Within DFT-LDA, a (11-20)-cut slab of PtCo (~8 Å slab cut parallel to the {110} planes of the cubic parent structure) is found to have a vacuum work function of 5.25 eV.
The (11-20) surface of Cd5STe4 (space group R3m) (4.6 Å film) was studied in GGA-PBE, where its mean nearest-neighbor separation equals 2.701 Å, its film thickness measured between the outermost atomic centers equals 2.973 Å and its shortest nearest-neighbor distance equals 2.489 Å.
Within GGA-PBEsol, the (010) facet of PtPd5Ge3 (space group Amm2, #38) (17.3 Å slab) is found to have a mean nearest-neighbor separation of 2.490 Å, a film thickness measured between the outermost atomic centers of 15.62 Å and a shortest nearest-neighbor distance of 2.406 Å.
The (100) facet of Cd2SeS (space group Pmn2_1, #31) (4.3 Å slab) was studied in r²SCAN, where its theoretical band gap E_g equals 2.39 eV.
A neutral vacancy on the P sublattice (V_P) in niobium monophosphide (space group P-6m2, #187) (36-atom supercell) was studied in GGA-PBEsol, where its D(E) averaged from about 0.4 eV below to about 0.4 eV above E_F equals 0.358 states/eV per atom.
The (110) surface of ThSi2-type BaGe2 (space group I41/amd) (6.7 Å film) was studied in GGA-PBEsol, where its mean nearest-neighbor separation equals 2.748 Å, its film thickness measured between the outermost atomic centers equals 4.970 Å and its shortest nearest-neighbor distance equals 2.388 Å.
Within r²SCAN, a neutral Ti vacancy in TiP2S6 (space group Fdd2) (36-atom cell) is found to have an average outward breathing displacement of the defect's nearest neighbours of -0.103 Å and a maximum host-atom displacement of 1.333 Å.
A Sn substitutional on Al (Sn_Al) in a sheet of aluminium monosulfide (1 of 18 replaced) was studied in DFT-LDA (remark: doubtful), where its net spin magnetisation per cell equals 0.419 μB and its highest spin magnetic moment among all atomic sites equals 0.029 μB.